HSE06 gives Sr4PbSe5 [I4/m] a calculated band gap of 2.74 eV.
HSE06 gives high-pressure orthorhombic FeP₄ a calculated band gap of 1.85 eV. When FeP4 (monoclinic, P21/c) is measured, the band gap is 0.32 eV (300 K, thermal gap, twice the resistivity activation energy, resistivity vs temperature).